{"compound": "Ru₄Al₃B₂", "space_group": "P4/mmm, No. 123", "system": "germanium at the aluminum position (next to 2 Al, 4 B and 8 Ru), 1 in 12", "method": "r²SCAN", "a-axis length [Å]": 8.497, "lattice parameter c [Å]": 2.928, "average of the 14 shortest interatomic distances from the doping site [Å]": 2.587, "relative variation of the volume per atom [%]": 0.279}
{"compound": "In₂Ga₂Al₂P₃Sb₂As", "space_group": "P1, No. 1", "method": "PET-OMat-S (machine-learned potential)", "V/N [A^3/atom]": 26}